Simulation summary

Task: estimate the PBEsol result for Ag3Rh (space group P-6m2) (on the lattice of Ru3Rh) (remark: without LO-TO splitting).
Answer: highest Γ-point phonon frequency 320 1/cm

Task: estimate the HSE06@PBE result for TlYSe2 (space group I4/mcm).
Answer: calculated Eg^dir 1.891 eV